Computed values

Compound	Symmetry	Functional	Result
orthorhombic IrSr₃Ba	Pmn2₁, #31	r2SCAN+rVV10	exfoliation energy 41.6 meV/Å²; exfoliation energy 252 meV/atom; layer states at Fermi level 0.84 per eV per atom; layer work function 2.47 eV; layer thickness between outermost nuclei 4.94 Å
monoclinic Cd₂MgBr₆	C2/m, #12	r2SCAN+rVV10	exfoliation energy 12.0 meV/Å²; exfoliation energy 54 meV/atom; layer ionisation energy 7.54 eV; layer electron affinity 3.43 eV
AuTe2Cl	Cmcm	r2SCAN+rVV10	exfoliation energy 41.8 meV/Å²; exfoliation energy 186 meV/atom; layer states at Fermi level 0.07 per eV per atom; layer band overlap 0.12 eV; layer work function 4.77 eV
triclinic C₄H₆CdClN₃O₃S	P1̄, #2	r2SCAN+rVV10	exfoliation energy 37.0 meV/Å²; exfoliation energy 72 meV/atom; layer ionisation energy 7.35 eV; layer electron affinity 2.96 eV
monoclinic Ca₄NS	P2/m, #10	r2SCAN+rVV10	exfoliation energy 86.1 meV/Å²; exfoliation energy 361 meV/atom; exfoliation energy from a better stacking 89.1 meV/Å²; layer states at Fermi level 0.78 per eV per atom; layer work function 3.70 eV
monoclinic tritin octafluoride	P2₁/c, #14	r2SCAN+rVV10	exfoliation energy 20.6 meV/Å²; exfoliation energy 66 meV/atom; layer ionisation energy 6.90 eV; layer electron affinity 2.85 eV
monoclinic manganese tetrafluoride	P2₁/c, #14	r2SCAN+U+rVV10	exfoliation energy 15.7 meV/Å²; exfoliation energy 35 meV/atom; layer ionisation energy 10.56 eV; layer electron affinity 7.65 eV
trigonal titanium dichloride	P3̄m1, #164	r2SCAN+U+rVV10	exfoliation energy 12.6 meV/Å²; exfoliation energy 50 meV/atom; layer ionisation energy 5.26 eV; layer electron affinity 3.13 eV
BaSn2P2	R-3m	r2SCAN+rVV10	exfoliation energy 38.1 meV/Å²; exfoliation energy 115 meV/atom; layer ionisation energy 4.84 eV
orthorhombic indium(I) chloride	Cmcm, #63	r2SCAN+rVV10	exfoliation energy 20.6 meV/Å²; exfoliation energy 95 meV/atom; layer ionisation energy 5.63 eV; layer electron affinity 2.40 eV; layer thickness between outermost nuclei 3.57 Å
orthorhombic chromium selenide bromide	Pmmn, #59	r2SCAN+rVV10	exfoliation energy 15.7 meV/Å²; exfoliation energy 48 meV/atom; layer ionisation energy 6.33 eV; layer electron affinity 5.66 eV
trigonal SnMg₂Br₆	P3̄1m, #162	r2SCAN+rVV10	exfoliation energy 10.7 meV/Å²; exfoliation energy 49 meV/atom; exfoliation energy from a better stacking 11.3 meV/Å²
orthorhombic NpSeBr	Pmmn, #59	r2SCAN+rVV10	exfoliation energy 15.2 meV/Å²; exfoliation energy 64 meV/atom; layer ionisation energy 5.19 eV; layer electron affinity 3.99 eV
trigonal In₂Mg₂Se₄S	P3̄m1, #164	r2SCAN+rVV10	exfoliation energy 16.0 meV/Å²; exfoliation energy 24 meV/atom; layer ionisation energy 5.57 eV; layer electron affinity 4.00 eV; layer thickness between outermost nuclei 13.16 Å
HfVTe4	P2/m	r2SCAN+rVV10	exfoliation energy 22.2 meV/Å²; exfoliation energy 94 meV/atom; layer states at Fermi level 0.34 per eV per atom; layer work function 5.22 eV; layer net moment 1.5 μB per formula unit
triclinic TcReS₄	P1̄, #2	r2SCAN+rVV10	exfoliation energy 21.4 meV/Å²; exfoliation energy 64 meV/atom; layer ionisation energy 6.16 eV